DFT results

compound & case & theory & remark & result \\
\hline
isolated neutral As–Mo diatomic system & lowest electronic state found, relative to the separate atoms & scalar-relativistic r2SCAN & not checked against measurements & energy relative to the separated atoms at R = 1.3 Å 43.60 eV; energy relative to the separated atoms at R = 1.4 Å 27.36 eV; energy relative to the separated atoms at R = 1.5 Å 16.28 eV; energy relative to the separated atoms at R = 1.6 Å 8.981 eV; energy relative to the separated atoms at R = 1.8 Å 1.171 eV; energy relative to the separated atoms at R = 2 Å -1.779 eV \\
isolated neutral Nb–Xe diatomic system & lowest electronic state found, relative to the separate atoms & scalar-relativistic CCSD(T) & not checked against measurements & energy relative to the separated atoms at R = 1.4 Å 62.75 eV; energy relative to the separated atoms at R = 1.5 Å 43.13 eV; energy relative to the separated atoms at R = 1.6 Å 29.68 eV; energy relative to the separated atoms at R = 1.8 Å 14.11 eV; energy relative to the separated atoms at R = 2 Å 6.401 eV; energy relative to the separated atoms at R = 2.2 Å 2.698 eV \\
isolated neutral Zn–Lu diatomic system & lowest electronic state found, relative to the separate atoms & scalar-relativistic r2SCAN & not checked against measurements & energy relative to the separated atoms at R = 0.35 Å 7566.9 eV; energy relative to the separated atoms at R = 0.4 Å 5082.8 eV; energy relative to the separated atoms at R = 0.45 Å 3539.0 eV; energy relative to the separated atoms at R = 0.5 Å 2533.5 eV; energy relative to the separated atoms at R = 0.6 Å 1357.8 eV; energy relative to the separated atoms at R = 0.7 Å 738.7 eV \\
an isolated pair of neutral Be and Al atoms & lowest electronic state found, relative to the separate atoms & scalar-relativistic PBE0 & not checked against measurements & energy relative to the separated atoms at R = 0.6 Å 107.4 eV; energy relative to the separated atoms at R = 0.7 Å 66.89 eV; energy relative to the separated atoms at R = 0.8 Å 44.25 eV; energy relative to the separated atoms at R = 0.9 Å 30.83 eV; energy relative to the separated atoms at R = 1 Å 22.33 eV; energy relative to the separated atoms at R = 1.1 Å 16.35 eV \\